Computed values

| Crystal | Space group | System | Functional | Remark | Result |
|---|---|---|---|---|---|
| HfTaTeSSe2 | Pm | 2 + 2 superlattice | r²SCAN+rVV10 | - | density of states within about 0.4 eV of the Fermi level 0.427 states/eV per atom |
| ScSbIn2O6 | R3 | 1 + 1 superlattice | HSE | - | volume 13.1 Å³/atom |
| MgLa2CN | Cmme | 2 + 2 superlattice | r²SCAN | - | density of states within about 0.4 eV of the Fermi level 0.435 states/eV per atom |
| rhombohedral cesium germanium triiodide | - | - | LAK | doubtful: it includes the strain energy of another functional's geometry | energy of formation -1.05 eV/atom |
| CuAgC4N6 | C2/m | 1 + 1 superlattice | EV93 | - | mean electron mass 0.50 m_e |
| ordered AlSe0.5S0.5 | Cmmm | 1 + 1 superlattice | PET-OMAD-S (machine-learned potential) | - | volume 18.4 Å³/atom |
| LaFeGe3 | I4mm | - | HSE12s | - | density of states within about 0.4 eV of the Fermi level 0.342 states/eV per atom |
| Mn2Co2Pt2AlGa | P-4m2 | 1 + 1 superlattice | GGA-PBEsol | - | density of states within about 0.4 eV of the Fermi level 0.350 states/eV per atom; spin polarisation near the Fermi level 29.26 %; largest spin moment on one atom 3.400 μB |
| TaZrInAl | P4mm | - | r²SCAN | - | energy of formation -0.25 eV/atom |
| Cu2AlFeS4 | I-4 | - | HSE | - | net moment 0.62 μB/atom |
| BaZn2Bi2 | I4/mmm | - | GGA-PBEsol | - | volume 27.4 Å³/atom |
| Hf2Ni8AgHg | Pmn21 | 2 + 2 superlattice | mBEEF | doubtful: it includes the strain energy of another functional's geometry | energy of formation -0.33 eV/atom |
| W2IrCo | P4/mmm | - | DFT-LDA | - | density of states within about 0.4 eV of the Fermi level 0.634 states/eV per atom |
| KNaCu2Te2 | P-3m1 | - | PET-OMAD-S (machine-learned potential) | - | bulk modulus 32 GPa |
| MgCdZnHgSe4 | Pmm2 | 1 + 1 superlattice | PET-OMAD-S (machine-learned potential) | - | energy of formation -0.65 eV/atom |
| WS2 | R-3m | - | r²SCAN+rVV10 | - | density of states within about 0.4 eV of the Fermi level 0.387 states/eV per atom |